- monoclinic PbHg3TeSe3 [Cm]: PBEsol E_f -0.19 eV/atom
- hexagonal Ca2Zn2SiGe [P-6m2]: PET-OMAD-S (machine-learned potential) E_f -0.52 eV/atom
- Zr2TiRh9 [P-3m1]: optB86b-vdW (remark: doubtful: it includes the strain energy of another functional's geometry) E_f -0.67 eV/atom
- monoclinic copper aluminum gallium sulfide (Cu3AlGa2S6) [C2/m]: r2SCAN E_f -0.62 eV/atom